melonite (nickel ditelluride) by DFT-HSE06 => DOS within ~0.2 eV of E_F 0.394 states/eV per atom, average Fermi velocity 6.167 10⁵ m/s
ZrHf₂N in Cmmm, no. 65, +1.2% [010] uniaxial strain by optB88-vdW => calculated E_g 0.00 eV
ordered LiGaSe₁.₅Te₀.₅ in C2, no. 5, (010) plane strained biaxially by -2% by DFT-r2SCAN (remark: without LO-TO splitting) => highest optical phonon frequency at Γ 350 cm-1
Zr3AgZn2 in P4/mmm, -1.6% biaxial strain in the (001) plane by DFT-PBEsol => V/N 18.4 Å³/atom
ZnPt₂ScBa in I4̄m2, no. 119 by DFT-HSE06 => calculated E_g 0.00 eV
Sn₂SrTe₃ in P3̄m1, no. 164 by MACE-MPA-0 (machine-learned potential) => B_0 36 GPa
TaNbN in P4/nmm by MACE-MPA-0 (machine-learned potential) => elastic stiffness constant C44 49.10 GPa, polycrystalline Poisson's ratio ν (Hill average) 0.388, polycrystalline P-wave velocity 5.772 km s⁻¹, polycrystalline transverse sound velocity 2.472 km s⁻¹, Θ_D (elastic) 352.3 K
VF5 in P4/n, at 3 GPa by rVV10 => calculated direct band gap 3.236 eV
GaAlIn₂NSb₃ in Pmm2, no. 25 by DFT-r2SCAN => ρ_calc 5.547 g/cc, avg. NN distance r_NN 2.414 Å, lattice parameter a 4.167 Å, unit-cell edge length b 8.633 Å, unit-cell parameter c 5.872 Å, Al–neighbour distance averaged over the 2 closest atoms 2.623 Å
InMg₃N in Pm3̄m, no. 221 by PET-OMAD-S (machine-learned potential) => Hill shear modulus 41.45 GPa, Young's modulus E in the Hill approximation 103.4 GPa, elastic stiffness constant C11 107.3 GPa, elastic stiffness constant C12 48.88 GPa, elastic stiffness constant C44 52.42 GPa, polycrystalline Poisson's ratio ν (Hill average) 0.248
CaO₂ (calcium peroxide) in Pa3̄, no. 205 by DFT-r2SCAN => V/N 13.3 Å³/atom
MoHfN₂ in Pmma, no. 51 by r2SCAN+SOC => DOS within ~0.2 eV of E_F 0.237 states/eV per atom
InLaSb₂Te₆ in Imm2, no. 44 by DFT-r2SCAN (remark: doubtful) => DOS within ~0.2 eV of E_F 0.355 states/eV per atom
ordered HfS₀.₅Se₀.₅Te in Imm2, no. 44 by DFT-HSE06 => DOS within ~0.2 eV of E_F 0.069 states/eV per atom
Pd₂KP₂ in I4/mmm, no. 139 by DFT-PBEsol => elastic stiffness constant C33 36.38 GPa, elastic stiffness constant C44 15.54 GPa, direction-averaged Drude plasma frequency 5.017 eV, Drude plasma frequency for light polarized in the basal plane 6.069 eV, intraband plasma energy for polarisation parallel to the c axis 1.353 eV, ρ_0λ averaged over transport directions 13.01 10⁻¹⁶ Ω m²
InBi₂SbSe₆ in Pm, no. 6 by DFT-r2SCAN => harmonic average of the effective mass of holes over crystal directions 0.772 m₀, highest phonon frequency at q = 0 for the cell used in the calculation 201.0 cm-1, ΔE_mix vs. P21/m BiSbSe₃ and P21/m BiInSe₃ 7.731 meV atom⁻¹